{"compound": "PtBaP₂", "space_group": "P2/m", "method": "BEEF-vdW", "theoretical electronic band gap [eV]": 0.0}
{"compound": "ZnIn4N4S", "space_group": "R3m", "system": "-1% biaxial strain in the (0001) plane", "method": "DFT-PBEsol", "theoretical electronic band gap [eV]": 0.0}